{"formula": "orthorhombic Al2 As2 In3 Sb3", "sg": "Imm2, orthorhombic", "case": "-0.75% biaxial strain in the (001) plane", "xc": "MACE-MPA-0 (machine-learned potential)", "total energy per atom referenced to zero strain [meV per atom]": 0.609, "average of the two in-plane principal stresses (tension taken as positive) [GPa]": -0.425}
{"formula": "θ-tantalum nitride", "case": "+1.6% uniaxial strain along [1-100]", "xc": "DFT-PBEsol", "mean density of states in a window of roughly ±0.2 eV centred on EF [states/eV per atom]": 0.032, "total energy per atom referenced to zero strain [meV per atom]": 4.870, "applied uniaxial stress (σ > 0 for tension) [GPa]": 9.174}
{"formula": "trigonal InGaAl4P6 (indium gallium aluminum phosphide)", "sg": "P3m1, trigonal", "xc": "PET-OMat-S (machine-learned potential)", "volume per atom [Å³/atom]": 22}
{"formula": "elpasolite cesium sodium yttrium chloride", "case": "at 1 GPa", "xc": "DFT-PBEsol", "remark": "doubtful", "directionally averaged hole effective mass (harmonic mean) [m0]": 1.640}
{"formula": "monoclinic ordered Hf0.4Zr0.6O2", "sg": "C2/m, monoclinic", "xc": "DFT-PBE", "effective mass of electrons [m0]": 0.87}
{"formula": "rhombohedral Mg2Cd4HgSe7 (magnesium cadmium mercury selenide)", "sg": "R3m, rhombohedral", "xc": "PET-MAD-S 1.6 (machine-learned potential)", "C44 [GPa]": 13.99, "ν (Hill average)": 0.353, "speed of sound (longitudinal, polycrystalline) [km s⁻¹]": 3.626, "vt (polycrystal) [km s⁻¹]": 1.727, "elastic Debye temperature θD [K]": 189.9}
{"formula": "rhombohedral IrCo intermetallic", "sg": "R-3m, rhombohedral", "case": "-0.8% biaxial strain in the (0001) plane", "xc": "WC", "mean density of states in a window of roughly ±0.4 eV centred on EF [states/eV per atom]": 1.272, "maximum local spin moment [μ_B]": 1.413}
{"formula": "Ge1 Sc2 Te4", "case": "freestanding sheet", "xc": "DFT (LDA)", "remark": "doubtful", "electron work function [eV]": 5.3}
{"formula": "trigonal C1 N1 Ta1 Zr1", "sg": "P3m1, trigonal", "case": "+1.2% uniaxial strain along [1-100]", "xc": "r2SCAN+D3(BJ)-ATM", "volume per atom [Å³/atom]": 12}
{"formula": "tetragonal Ag6InSn intermetallic", "sg": "P4/mmm, tetragonal", "case": "+2% biaxial strain in the (001) plane", "xc": "PET-OMat-S (machine-learned potential)", "total energy per atom referenced to zero strain [meV per atom]": 0.908, "average of the two in-plane principal stresses (tension taken as positive) [GPa]": 0.396}
{"formula": "SnSi2", "sg": "P3m1", "case": "on the lattice of GeSi2", "xc": "DFT-PBEsol", "mean density of states in a window of roughly ±0.4 eV centred on EF [states/eV per atom]": 0.119}
{"formula": "trigonal ordered AlSe0.75S0.25", "sg": "P3m1, trigonal", "case": "+3% biaxial strain in the (0001) plane, other dimensions held", "xc": "rev-vdW-DF2", "computed band-gap energy [eV]": 1.2}